Computed values

According to r2SCAN+rVV10, a top Zr atom (originally bonded to 6 F; already out on the surface, 6.4 Å from its lattice site) carrying 1 py (py = pyridine) on fluorinated (-111)-oriented slab of monoclinic ZrO2 with 18.0 × 10¹⁴ fluorine atoms per cm² (in a rebuilt form of the surface, 1.33 nm² cell) (remark: includes a rearrangement of the surface; the surface has many rebuilt forms, and lower ones may exist; the surface is metastable, as it has a lower form) has a Bader partial charge on the zirconium atom of 2.81 e, a Σq_Bader over the ligands of 0.18 e, a displacement of the Zr atom away from the surface of -0.38 Å, a d_min(Zr–surface) of 2.09 Å and a number of remaining Zr–surface bonds of 3.